First-principles data

wurtzite zinc(II) oxide, defect pair of an oxygen vacancy and silver on the zinc site, charge +2, spin 1/2, about Cs symmetry, nucleus: Zn with 4 O at 1.95 to 2.00 Å, 3.07 Å from the atom with the most spin, mean of 2 alike by PBEsol on HSE06 geometries (remark: the isotropic part lacks core polarization) -> a_iso(⁶⁷Zn) -4.87 MHz, ⁶⁷Zn anisotropic hyperfine constant b (A∥ = a + 2b) 1.29 MHz